DFT results

compound; case; theory; remark; charge state of lowest formation energy over the whole Si band gap [e]
a Si dangling bond (backed by two Si and one O) with added H near the interface of SiO2 on Si(001) under 1.5% biaxial tension; 0.8 Å into the Si from interface 2; hybrid DFT (HSE06); "one site in one model; shallow levels aren't counted; a lower structure may be missing"; 0.00